First-principles data

The reaction O-GaEt2* + O3 → O-GaEt(CH2CH2-OOOH)* (oxidant's insertion; following O-H* + GaEt3 → O-GaEt2* + C2H6; the grafted Ga is bonded to one O and one OH of the surface) on α-cristobalite SiO2(101) with 4.9 single silanols per nm² (1.63 nm² cell) was studied in transition-state theory on rev-vdW-DF2//r2SCAN+rVV10 (remark: not checked against measurements; a higher saddle may lie on the way; a lower path may exist; its electronic state is in doubt; one determinant describes ozone poorly), where its log₁₀ of the rate of crossing the barrier from the gas, per free site, in s⁻¹, at p = 1 Torr and T = 200 °C equals 4.3, its log₁₀ of the rate of crossing the barrier from the gas, per free site, in s⁻¹, at p = 1 Torr and T = 300 °C equals 3.9 and its log₁₀ of the rate of crossing the barrier from the gas, per free site, in s⁻¹, at p = 1 Torr and T = 400 °C equals 3.6.

The (Ca(Hf)–Fᵢ) defect complex in monoclinic HfO₂ in P2₁/c (μ_tot(q = -1) = 0 μB, μ_tot(q = -2) = 1 μB) was studied in HISS (remark: the same atoms are lower as another defect; a lower electronic state was found; it has rearranged away from the named sites; one charge is never the lowest (negative U); from an extrapolated curve; such values missed their lab check), where its Franck–Condon energy EFC in final charge state -2, from the ground-state geometry of initial charge state -1 equals 4.73 eV and its S (q = -2, from the q = -1 geometry) equals 130.